{"compound": "trigonal TlPd2Se3", "space_group": "P-3m1", "system": "element: Pd", "method": "r2SCAN", "avg. screening shift (Pd 3d5/2) [eV]": 0.85}